Simulation summary

PBEsol+DMFT at 600 K with a fixed double counting predicts that intermetallic Co₈Ni₃Cu₃ (P6̄m2, hexagonal) has a magnetic-ion PDOS normalized to the total DOS at the poorer DMFT gap edge (0 when the gap is absent or determined by a wide band) of 0.0 %. PBEsol+DMFT at 600 K with U = 8.3 eV and no U on the anions gives CoSbOF₅ (P2/c, monoclinic) (u: 8.3, double counting: following, kelvin: 600) a magnetic-ion PDOS normalized to the total DOS at the poorer DMFT gap edge (0 when the gap is absent or determined by a wide band) of 1 %. PBEsol+DMFT at 600 K with a fixed double counting predicts that the lithium vanadium sulfide LiV₂S₄ (Pnnm, orthorhombic) (double counting: fixed, kelvin: 600) has a magnetic-ion PDOS normalized to the total DOS at the poorer DMFT gap edge (0 when the gap is absent or determined by a wide band) of 0.0 %. PBEsol+DMFT at 600 K with a fixed double counting gives the chromium nickel phosphide CrNiP (P6̄2m, hexagonal) (double counting: fixed, kelvin: 600) a magnetic-ion PDOS normalized to the total DOS at the poorer DMFT gap edge (0 when the gap is absent or determined by a wide band) of 0.0 %.